DFT results

- trigonal Mg₂O₃Zn (P3̄m1, no. 164): TASK calculated TASK lowest direct band gap minus fundamental band gap 0.08 eV
- monoclinic InNO₄ (P2/c, no. 13): TASK calculated TASK lowest direct band gap minus fundamental band gap 0.15 eV
- InAsSe3 (Pnma): TASK calculated TASK lowest direct band gap minus fundamental band gap 0.14 eV
- cubic OSn (P2₁3, no. 198): TASK calculated TASK lowest direct band gap minus fundamental band gap 0.02 eV
- Li2TiO2 (P31m): TASK calculated TASK lowest direct band gap minus fundamental band gap 0.12 eV
- tetragonal BaGaLiMgS₄ (I4̄, no. 82): TASK calculated TASK lowest direct band gap minus fundamental band gap 0.15 eV
- MgBeSi2As4 (I-4): TASK calculated TASK lowest direct band gap minus fundamental band gap 0.00 eV
- trigonal As₂Li₃Y (P3̄m1, no. 164): TASK calculated TASK lowest direct band gap minus fundamental band gap 1.10 eV
- monoclinic Ga₂InSSe₃ (Cc, no. 9): TASK calculated TASK lowest direct band gap minus fundamental band gap 0.06 eV
- Be2PH (P21/m): TASK calculated TASK lowest direct band gap minus fundamental band gap 0.00 eV
- wurtzite BeTe (P6₃mc, no. 186): TASK calculated TASK lowest direct band gap minus fundamental band gap 0.62 eV
- tetragonal As₄CaCdSi₂ (I4̄, no. 82): TASK calculated TASK lowest direct band gap minus fundamental band gap 0.00 eV
- rutile O₂Sn (P4₂/mnm, no. 136): TASK calculated TASK lowest direct band gap minus fundamental band gap 0.00 eV
- karrooite (MgO₅Ti₂): TASK calculated TASK lowest direct band gap minus fundamental band gap 0.09 eV
- monoclinic BaO₅Ti₂ (C2, no. 5): TASK calculated TASK lowest direct band gap minus fundamental band gap 0.53 eV
- monoclinic As₂Se₃ (C2/m, no. 12): TASK calculated TASK lowest direct band gap minus fundamental band gap 0.09 eV